DFT results

[r²SCAN] monoclinic La₄Al₂O₉ (lanthanum aluminum oxide) [P2₁/c], (1 1 -1) face: surface energy = 1.1 J/m²
[r²SCAN, Reuss's bound at 300 K] Cu2Ag6Zn3Si2 [I-43m]: Reuss bulk modulus at 300 K by r2SCAN = 98.8 GPa
[r²SCAN] tetragonal V-Mn-Co-Al compound V₂Mn₅Co₂Al₃ [I4mm]: volume = 13 Å³ per atom
[r²SCAN] (1 0 0)-oriented orthorhombic hafnium oxyphosphate surface [Cmce]: surface energy = 0.6 J/m²
[r²SCAN+U] tetragonal BeMnO₂ (beryllium manganese oxide) [I-42d]: magnetic moment = 0.0 μB per atom
[r²SCAN] trigonal Mg₂GaAl₃C₄ (magnesium gallium aluminum carbide) [P-3m1], (0001) face: surface energy = 1.2 J/m²
[r²SCAN+rVV10] triclinic Ca₂PbSiO₄I₂ [P-1]: density = 4.89 g/cm³, energy above competing phases = 60 meV/atom, cohesive energy = 5.18 eV/atom
[linear response in r²SCAN] trigonal Ti₃Ru₃AsP₂ [P3], spin-orbit: if heavy: electron-phonon coupling λ in r2SCAN, with any correction for spin-orbit coupling = 1.99
[r²SCAN] α-BIBO, temperature: 300: lattice thermal conductivity along c at 300 K by the Boltzmann equation in r2SCAN = 3.30 W/(m K)
[Boltzmann equation in r²SCAN+U] tetragonal WMoO₄ (tungsten molybdenum oxide) [I4₁md], temperature: 300: mean width of the phonons, as a share of their frequency, at 300 K by the Boltzmann equation in r2SCAN+U = 0.82 %, share of the lattice thermal conductivity that is tunnelling between modes at 300 K by the Boltzmann equation in r2SCAN+U = 1.59 %
[HSE] orthorhombic AgNiCoO₄ (silver nickel cobalt oxide) [Pnma]: free path beyond which half of the heat is carried at 300 K by the Boltzmann equation in HSE06 = 9.0 nm, share of the heat-carrying phonons' scattering that is by four-phonon collisions at 300 K by the Boltzmann equation in HSE06 = 9.0 %
[r²SCAN+rVV10] GaAl4Sb5 [R3m], (11-20) surface: surface energy = 0.8 J/m²